Calculated properties

[r²SCAN] Y7Ga3N2 (P2/m), Hg substituting for Ga (12-fold site), 1 in 6: a = 4.775 Å, lattice constant b = 4.634 Å, length of lattice vector c = 12.18 Å, ⟨d⟩ from the doped site to its 12 NNs = 3.357 Å, relative change in volume per atom = 0.659 %
[r²SCAN+rVV10] CrGaSe3 (P-1), germanium-on-gallium substitution (GeGa), substitution level 1/6: a = 3.717 Å, lattice constant b = 6.341 Å, length of lattice vector c = 9.952 Å, ⟨d⟩ from the doped site to its 4 NNs = 2.499 Å, relative change in volume per atom = -0.697 %
[HSE] ZnWO4 (P2/c), Se substituting for Zn, 1 in 4: a = 4.851 Å, lattice constant b = 6.373 Å, length of lattice vector c = 4.899 Å, ⟨d⟩ from the doped site to its 6 NNs = 2.439 Å, relative change in volume per atom = 12.46 %
[GGA-PBEsol] ErCuSi (P63/mmc), lutetium-on-erbium substitution (LuEr), substitution level 1/8: a = 4.089 Å, length of lattice vector c = 7.331 Å, ⟨d⟩ from the doped site to its 12 NNs = 2.968 Å, relative change in volume per atom = -0.813 %
[r²SCAN] VCr3 (P4/mmm), Mn substituting for V, 1 in 8: a = 4.038 Å, length of lattice vector c = 2.855 Å, ⟨d⟩ from the doped site to its 8 NNs = 2.448 Å, relative change in volume per atom = -0.581 %
[GGA-PBEsol] Co7Pd3Ni2 (Amm2), Cd substituting for Pd (next to 6 Co, 2 Ni and 4 Pd), 1 in 9: a = 8.208 Å, lattice constant b = 2.579 Å, length of lattice vector c = 13.23 Å, ⟨d⟩ from the doped site to its 12 NNs = 2.645 Å, relative change in volume per atom = 0.775 %
[r²SCAN] La2Pd4As3P (P-4m2): a = 4.447 Å, length of lattice vector c = 9.767 Å
[r²SCAN+D3(BJ)] stannic sulfide (R-3m), beryllium-on-tin substitution (BeSn) (site 2 of 2), substitution level 1/12: a = 3.663 Å, length of lattice vector c = 53.47 Å, relative change in volume per atom = -0.243 %
[r²SCAN] V4Cr5 (I4/mmm): a = 8.683 Å, length of lattice vector c = 2.881 Å, crystallographic density Dx = 7.090 g cm⁻³, mean NN distance = 2.468 Å, closest atom–atom distance = 2.465 Å
[GGA-PBEsol] L12 Ni3Fe (Pm-3m), hafnium-on-nickel substitution (HfNi), substitution level 1/24: a = 3.521 Å, ⟨d⟩ from the doped site to its 12 NNs = 2.571 Å, relative change in volume per atom = 2.761 %
[r²SCAN+rVV10] trigonal GST147, palladium-on-antimony substitution (PdSb) (site 2 of 2), substitution level 1/16: a = 4.241 Å, length of lattice vector c = 23.87 Å, ⟨d⟩ from the doped site to its 6 NNs = 2.841 Å, relative change in volume per atom = -2.295 %
[r²SCAN+D3(BJ)] NbMoSe4 (C2/m): a = 26.29 Å, lattice constant b = 3.385 Å, length of lattice vector c = 5.865 Å, crystallographic density Dx = 6.589 g cm⁻³, mean NN distance = 2.545 Å, interaxial angle β in the conventional cell = 102.8 degrees
[r²SCAN] BaMgAgGa (R3m): a = 4.726 Å, length of lattice vector c = 17.63 Å, crystallographic density Dx = 4.956 g cm⁻³, mean NN distance = 2.904 Å, average distance from Ga to its 6 nearest neighbors = 2.840 Å
[r²SCAN] In3Au3PdSn2 (P3m1), cadmium-on-tin substitution (CdSn) (10-fold site), substitution level 1/8: a = 4.574 Å, length of lattice vector c = 11.55 Å, ⟨d⟩ from the doped site to its 10 NNs = 3.115 Å, relative change in volume per atom = -0.607 %
[r²SCAN] LiLaC2N4 (P21/m), Na substituting for Li, 1 in 4: a = 5.468 Å, lattice constant b = 3.824 Å, length of lattice vector c = 10.16 Å, ⟨d⟩ from the doped site to its 4 NNs = 2.314 Å, relative change in volume per atom = 1.897 %
[r²SCAN] Co5Cu2 (R-3m): a = 2.478 Å, length of lattice vector c = 43.26 Å, crystallographic density Dx = 9.133 g cm⁻³, mean NN distance = 2.457 Å, closest atom–atom distance = 2.422 Å
[r²SCAN] WMn2Si (Cmmm): a = 5.696 Å, lattice constant b = 5.697 Å, length of lattice vector c = 2.942 Å, crystallographic density Dx = 11.19 g cm⁻³, mean NN distance = 2.494 Å, average distance from W to its 8 nearest neighbors = 2.494 Å
[HSE] yttrium orthoscandate (R3), titanium-on-scandium substitution (TiSc) (site 2 of 2), substitution level 1/8: a = 5.640 Å, length of lattice vector c = 14.70 Å, ⟨d⟩ from the doped site to its 6 NNs = 2.098 Å, relative change in volume per atom = -0.450 %
[r²SCAN] Y2PtGa8 (P4/mmm): a = 4.318 Å, length of lattice vector c = 11.02 Å
[r²SCAN] Pd3Ni5Ge4 (Pm), platinum-on-palladium substitution (PtPd) (site 1 of 3), substitution level 1/6: a = 5.079 Å, lattice constant b = 3.686 Å, length of lattice vector c = 8.354 Å, ⟨d⟩ from the doped site to its 13 NNs = 2.795 Å, relative change in volume per atom = 0.005 %
[r²SCAN] Ti2Co3Sn2 (R3m), iron-on-cobalt substitution (FeCo) (site 2 of 3), substitution level 1/12 (remark: doubtful): a = 4.234 Å, length of lattice vector c = 20.56 Å, ⟨d⟩ from the doped site to its 11 NNs = 2.697 Å, relative change in volume per atom = 0.318 %
[GGA-PBEsol] CrRh5 (Cm): a = 9.728 Å, lattice constant b = 2.670 Å, length of lattice vector c = 6.269 Å, crystallographic density Dx = 11.92 g cm⁻³, mean NN distance = 2.574 Å, interaxial angle β in the conventional cell = 104.3 degrees
[rev-vdW-DF2] Nb3WS8 (Cm): a = 5.698 Å, lattice constant b = 3.288 Å, length of lattice vector c = 24.34 Å, crystallographic density Dx = 5.253 g cm⁻³, mean NN distance = 2.461 Å, average distance from W to its 6 nearest neighbors = 2.442 Å
[r²SCAN] La3InO (R-3m), Ge substituting for In, 1 in 7: a = 7.166 Å, length of lattice vector c = 8.778 Å, ⟨d⟩ from the doped site to its 12 NNs = 3.532 Å, relative change in volume per atom = -1.036 %